PrRu3B2 (praseodymium ruthenium boride) (space group P6/mmm)
functional: r²SCAN
remark: 4f moments left out
magnetic moment: 0.00 μB per atom

manganese selenide (MnSe) (space group P-43n)
functional: r²SCAN
magnetic moment: 0.00 μB per atom

AsTe2 (space group C2)
functional: r2SCAN+rVV10
magnetic moment: 0.00 μB per atom

NbMoB3 (niobium molybdenum boride) (space group Cmcm)
functional: GGA-PBE
magnetic moment: 0.00 μB per atom